{"compound": "LaCoGe2", "space_group": "Cmcm, orthorhombic", "method": "DFT-r2SCAN", "net magnetic moment [μB/atom]": 0.00}
{"compound": "monoclinic Cu2SiS3", "method": "DFT-r2SCAN", "formation energy [eV/atom]": -0.56}
{"compound": "Ba2LaCu2CoO7", "space_group": "Pmmm, orthorhombic", "method": "DFT-r2SCAN", "net magnetic moment [μB/atom]": 0.00}
{"compound": "lead zirconate", "space_group": "Amm2, orthorhombic", "system": "(100) surface, atoms: as cut", "method": "r2SCAN+rVV10", "semilocal ionisation energy [eV]": 4.97, "semilocal electron affinity [eV]": 1.91}